When the recoil ejection of GaBr from the surface of Br-for-OH exchanged (5.2 nm⁻²) reconstructed amorphous InGaZnO₄ with OH (kick along the outward normal to the group GaBr as a whole with ligands that it shared with its neighbours, which has 4 Ga-O and 1 Br-In bonds to the surface and whose Ga lies 2.33 Å below the highest atom, 1.16 nm² cell at 0 K, one trajectory after a recoil of 16.91 eV, the departing fragment being the kicked atoms with any ligands that hung on them, less any that have broken away) is calculated with r2SCAN molecular dynamics (remark: a learned potential made the glass), the force pulling the departing fragment back (at 98.8 fs) is 3.02 eV/Å, the force pulling the departing fragment back (at 119.8 fs) is 1.73 eV/Å, the force pulling the departing fragment back (at 143.8 fs) is 1.92 eV/Å, the force pulling the departing fragment back (at 170.14 fs) is 2.77 eV/Å, the force pulling the departing fragment back (at 206.33 fs) is -1.50 eV/Å and the force pulling the departing fragment back (at 258.88 fs) is -3.11 eV/Å.